| compound | theory | remark | result |
|---|---|---|---|
| Ni(111) on top of Ta3N5(011) | r2SCAN+rVV10 | - | equilibrium interfacial distance d_0 1.17 Å |
| face-centered cubic Rh(111)/hexagonal BeO(0001)A interface | r2SCAN+rVV10 | this method failed a lab check: work of separation | interfacial work of separation 1.39 J m-2 |